Simulation summary

AgBSe2 (P-1, triclinic) by r2SCAN+rVV10 → elastic constant (C11) 32.1 GPa, elastic constant (C12) 23.9 GPa, elastic constant (C13) 18.5 GPa, elastic constant (C22) 32.2 GPa, elastic constant (C23) 13.0 GPa, elastic constant (C33) 21.9 GPa
Y2P (R-3m, rhombohedral) by r2SCAN+rVV10 → elastic constant (C11) 106 GPa, elastic constant (C12) 46.2 GPa, elastic constant (C13) 30.7 GPa, elastic constant (C33) 100 GPa, elastic constant (C44) 30.4 GPa, elastic constant (C14) -8.3 GPa
CHLiO2 (C2/c, monoclinic) by r2SCAN+rVV10 (remark: elastically unstable) → elastic constant (C46) 2.3 GPa
NiTeSe (P3m1) by r2SCAN+rVV10 → elastic constant (C11) 158 GPa, elastic constant (C12) 53.9 GPa, elastic constant (C13) 33.4 GPa, elastic constant (C33) 60.1 GPa, elastic constant (C44) 15.6 GPa, elastic constant (C14) -10.5 GPa
K4SiO4 (P21/c) by r2SCAN → elastic constant (C46) -2.0 GPa
Y2Co2In3 (C2/m) by r2SCAN → elastic constant (C11) 110 GPa, elastic constant (C12) 48.1 GPa, elastic constant (C13) 49.9 GPa, elastic constant (C22) 116 GPa, elastic constant (C23) 64.2 GPa, elastic constant (C33) 123 GPa
V3FeO8 (Cm, monoclinic) by r2SCAN+U → elastic constant (C46) -2.5 GPa
AuAgHfMg (F-43m, cubic) by r2SCAN → elastic constant (C11) 148 GPa, elastic constant (C12) 108 GPa, elastic constant (C44) 64.8 GPa
SnAg2BaTeSe3 (P1, triclinic) by r2SCAN+rVV10 → elastic constant (C44) 13.5 GPa, elastic constant (C55) 14.9 GPa, elastic constant (C66) 14.9 GPa, elastic constant (C14) 3.9 GPa, elastic constant (C15) -6.1 GPa, elastic constant (C16) -6.1 GPa
NiTiP (Pnma, orthorhombic) by r2SCAN → elastic constant (C11) 335 GPa, elastic constant (C12) 141 GPa, elastic constant (C13) 118 GPa, elastic constant (C22) 329 GPa, elastic constant (C23) 154 GPa, elastic constant (C33) 351 GPa
ScY5 (P-62m, hexagonal) by r2SCAN → elastic constant (C11) 84.4 GPa, elastic constant (C12) 31.1 GPa, elastic constant (C13) 17.1 GPa, elastic constant (C33) 92.6 GPa, elastic constant (C44) 27.8 GPa
ordered Hf0.5Zr2.5C2 (C2/m, monoclinic) by r2SCAN → elastic constant (C11) 338 GPa, elastic constant (C12) 90.3 GPa, elastic constant (C13) 82.5 GPa, elastic constant (C22) 353 GPa, elastic constant (C23) 80.7 GPa, elastic constant (C33) 289 GPa
ThBaBr6 (Pmma, orthorhombic) by r2SCAN+rVV10 → elastic constant (C11) 66.3 GPa, elastic constant (C12) 26.8 GPa, elastic constant (C13) 13.6 GPa, elastic constant (C22) 57.0 GPa, elastic constant (C23) 25.6 GPa, elastic constant (C33) 33.2 GPa
In9Mg2Ca3 (Immm, orthorhombic) by r2SCAN → elastic constant (C11) 74.7 GPa, elastic constant (C12) 43.2 GPa, elastic constant (C13) 25.7 GPa, elastic constant (C22) 62.8 GPa, elastic constant (C23) 30.3 GPa, elastic constant (C33) 64.3 GPa
Zn2La8Ge (C2/m, monoclinic) by r2SCAN → elastic constant (C46) -1.9 GPa
CuYGe2 (P21/m, monoclinic) by r2SCAN → elastic constant (C44) 62.0 GPa, elastic constant (C55) 51.1 GPa, elastic constant (C66) 45.0 GPa, elastic constant (C15) -6.8 GPa, elastic constant (C25) 22.0 GPa, elastic constant (C35) -14.8 GPa